First-principles data

crystal & symmetry & method & remark & E_form [eV/atom] \\
\hline
V2MoTiN4 & P-6m2, no. 187 & MACE-MPA-0 (machine-learned potential) & - & -0.97 \\
GeSn2S3Se3 & R3, no. 146 & r2SCAN+rVV10 & - & -0.40 \\
MnRh5Co2 & I4/mmm & HSE & doubtful: it includes the strain energy of another functional's geometry & -0.17 \\
ordered Zr0.75Ti0.25O2 & Cmmm, no. 65 & r²SCAN & - & -3.62 \\
Sc3VRu4 & R-3m, no. 166 & PET-OMat-S (machine-learned potential) & - & -0.48 \\
TaPt3 & I4/mmm & AM05 & doubtful: it includes the strain energy of another functional's geometry & -0.69 \\
MoSn3S2Se6 & P3m1 & r2SCAN-L & doubtful: it includes the strain energy of another functional's geometry & -0.39 \\
Pb2SnCd2Te5 & R3m, no. 160 & vdW-DF2 & doubtful: it includes the strain energy of another functional's geometry & -0.23 \\